Simulation summary

When BaIrGeO₆ in P312 is calculated with GGA-PBEsol (remark: not the ground state; doubtful), the elastic stiffness c44 is 33.22 GPa, the Poisson's ratio from the Hill-averaged bulk and shear moduli is 0.333, the speed of sound (longitudinal, polycrystalline) is 4.844 km s⁻¹, the speed of sound (shear waves, polycrystal) is 2.424 km s⁻¹ and the elastic Debye temperature θ_D is 332.6 K.
We ran MACE-MPA-0 (machine-learned potential) on Mn2IrN in P-6m2 and found that its elastic stiffness c44 is 139.8 GPa, its Poisson's ratio from the Hill-averaged bulk and shear moduli is 0.256, its speed of sound (longitudinal, polycrystalline) is 6.238 km s⁻¹, its speed of sound (shear waves, polycrystal) is 3.574 km s⁻¹ and its elastic Debye temperature θ_D is 538.8 K.
When RbScTe₂ in P6₃/mmc is calculated with MACE-MPA-0+D3(BJ) (machine-learned potential), the elastic stiffness c44 is 21.71 GPa, the Poisson's ratio from the Hill-averaged bulk and shear moduli is 0.246, the speed of sound (longitudinal, polycrystalline) is 3.526 km s⁻¹, the speed of sound (shear waves, polycrystal) is 2.046 km s⁻¹ and the elastic Debye temperature θ_D is 210.6 K.
When Ta₂Mo₅C₃N₄ in P-6m2 is calculated with PET-MAD-S 1.6 (machine-learned potential), the elastic stiffness c44 is 113.7 GPa and the Poisson's ratio from the Hill-averaged bulk and shear moduli is 0.273.
We ran SevenNet-l3i5 (machine-learned potential) on Sc4Ru3Ga in R-3m and found that its elastic stiffness c44 is 31.78 GPa, its Poisson's ratio from the Hill-averaged bulk and shear moduli is 0.400, its speed of sound (longitudinal, polycrystalline) is 4.974 km s⁻¹, its speed of sound (shear waves, polycrystal) is 2.030 km s⁻¹ and its elastic Debye temperature θ_D is 266.0 K.
We ran r²SCAN on KNa2Au3P2 in R-3m and found that its elastic stiffness c44 is 16.79 GPa, its Poisson's ratio from the Hill-averaged bulk and shear moduli is 0.339, its speed of sound (longitudinal, polycrystalline) is 2.799 km s⁻¹, its speed of sound (shear waves, polycrystal) is 1.380 km s⁻¹ and its elastic Debye temperature θ_D is 161.2 K.
We ran MACE-MPA-0 (machine-learned potential) on TaNi₄P₂ in P4₂/mnm and found that its elastic stiffness c44 is 89.32 GPa, its Poisson's ratio from the Hill-averaged bulk and shear moduli is 0.325, its speed of sound (longitudinal, polycrystalline) is 5.603 km s⁻¹, its speed of sound (shear waves, polycrystal) is 2.852 km s⁻¹ and its elastic Debye temperature θ_D is 416.9 K.
We ran PET-OMat-S (machine-learned potential) on Ba₂Sr₂Bi₂S in I4/mmm and found that its elastic stiffness c44 is 11.72 GPa, its maximum phonon frequency at Γ (simulation cell) is 302.1 1/cm, its Poisson's ratio from the Hill-averaged bulk and shear moduli is 0.247, its speed of sound (longitudinal, polycrystalline) is 3.164 km s⁻¹, its speed of sound (shear waves, polycrystal) is 1.835 km s⁻¹ and its elastic Debye temperature θ_D is 175.7 K.
We ran PET-OMat-S+D3(BJ) (machine-learned potential) on In₆TeS₂Se₃ in P3m1 and found that its elastic stiffness c44 is 10.93 GPa and its Poisson's ratio from the Hill-averaged bulk and shear moduli is 0.275.
When HgZn₂S₂Se in R3m is calculated with MACE-MPA-0 (machine-learned potential), the elastic stiffness c44 is 16.88 GPa, the Poisson's ratio from the Hill-averaged bulk and shear moduli is 0.334, the speed of sound (longitudinal, polycrystalline) is 3.787 km s⁻¹, the speed of sound (shear waves, polycrystal) is 1.889 km s⁻¹ and the elastic Debye temperature θ_D is 220.6 K.
We ran PET-MAD-S 1.6 (machine-learned potential) on TaIrAl in P-62m and found that its elastic stiffness c44 is 72.48 GPa, its Poisson's ratio from the Hill-averaged bulk and shear moduli is 0.311, its speed of sound (longitudinal, polycrystalline) is 4.652 km s⁻¹, its speed of sound (shear waves, polycrystal) is 2.438 km s⁻¹ and its elastic Debye temperature θ_D is 325.6 K.
We ran PET-MAD-S 1.6 (machine-learned potential) on RbYTlInI₆ in R3 and found that its elastic stiffness c44 is 4.17 GPa, its maximum phonon frequency at Γ (simulation cell) is 145.6 1/cm, its ΔH_mix relative to RbYIn₂I₆ (R3) and RbYTl₂I₆ (R3) is 0.811 meV/atom, its Poisson's ratio from the Hill-averaged bulk and shear moduli is 0.420, its speed of sound (longitudinal, polycrystalline) is 1.697 km s⁻¹ and its speed of sound (shear waves, polycrystal) is 0.631 km s⁻¹.